First-principles data

With r²SCAN+rVV10, we obtain for SrZr4Se8 (R-3m, #166) a magnetic moment of 0.00 μB per atom.
With HSE06 hybrid DFT, we obtain for Ag2CuSbS4 (I-4, #82) a calculated band gap Eg of 0.86 eV.
Calculations on MgCuSn (F-43m) with RPBE yield a RPBE-calculated nitrogen adsorption energy ΔE_N* of 0.89 eV.
Calculations on SrPtGe3 (I4mm, #107) with r2SCAN meta-GGA yield a magnetic moment of 0.00 μB per atom.
With r²SCAN+U, we obtain for CaNiO3 (P6322, #182) a shear modulus G of 58 GPa and a Young's modulus of 151 GPa.
Calculations on UCo2 (Fd-3m, #227) with DFT (PBEsol) yield a formation enthalpy of -0.24 eV per atom.
Calculations on ErMoO4Cl (C2/m, #12) with the study of doping limits (r²SCAN, against HSE06's band edges) yield an n-type pinning energy below the CBM of 0.00 eV and a p-type doping limit above the VBM of 0.86 eV.
With r2SCAN meta-GGA, we obtain for CsBiO2 (C2/c) a ρ of 6.32 g cm⁻³, an energy above the lowest-energy combination of other phases of -16 meV per atom and a cohesive energy of 3.62 eV per atom.
Calculations on PbMgO3 (R-3, #148) with r2SCAN meta-GGA yield a static dielectric constant κ of 12.7.
With r²SCAN+rVV10, we obtain for Li2Ta4O11 (R-3c, #167) a magnetic moment of 0.00 μB per atom.
Calculations on the SrCa6O(PO4)4(11-23) surface (R-3m, #166) with r2SCAN meta-GGA (remark: may be polar) yield a surface energy per unit area of 1.03 J/m^2.
With r2SCAN meta-GGA, we obtain for a neutral Sc vacancy in Sc4Pd3Cu (P4/mmm) a total magnetic moment change ΔM upon vacancy formation of 0.00 Bohr magnetons.
With HSEsol, we obtain for Ca7Ag16HgTe16 (C2/m) a magnetic moment of 0.00 μB per atom.
Calculations on Mo2NiP (I-42m, #121) with r2SCAN meta-GGA yield a formation enthalpy of -0.29 eV per atom.
With r2SCAN meta-GGA, we obtain for the HfRhSi(112) surface (Pnma, #62) a surface energy per unit area of 2.13 J/m^2.
Calculations on hexagonal FeInO3 with r²SCAN+rVV10 yield a K0 of 191 GPa.
Calculations on TiGe (Pnma, #62) with DFT-LDA yield a formation enthalpy of -0.69 eV per atom.
With r2SCAN meta-GGA, we obtain for the orthorhombic perovskite PbZrO3(001) surface (Pbam, #55) (remark: from the mean of two faces 0.5 eV apart) a semilocal EA of 1.69 eV and a VBM depth below vacuum (semi-local functional) of 5.03 eV.
With r2SCAN meta-GGA, we obtain for the Zr4GaC2(0001) surface (P63/mmc, #194) an E_vac − EF of 4.52 eV.
Calculations on the chalcopyrite BeGeAs2(110) surface with r²SCAN+rVV10 yield an ionization potential of 5.26 eV.
Calculations on TlAlSiO4 (P21/c, #14) with r2SCAN meta-GGA yield an optical permittivity ε_opt of 3.13, a lowest Γ-point optical vibrational wavenumber of 21 cm^-1 and a max. Gamma-point phonon frequency (incl. LO/TO splitting) of 1195 cm^-1.
With r2SCAN meta-GGA, we obtain for the B2 NiBe(110) surface (treated as non-magnetic) an E_vac − EF of 5.22 eV.
Calculations on Cu3VO6 (Cmc21, #36) with r2SCAN meta-GGA yield a lowest Γ-point optical vibrational wavenumber of 52 cm^-1.
With r²SCAN+rVV10, we obtain for Y2Bi2O (C2/m, #12) a ρ of 7.95 g cm⁻³, an energy above the lowest-energy combination of other phases of 94 meV per atom, a cohesive energy of 5.17 eV per atom and a DOS at EF of 0.20 per eV per atom.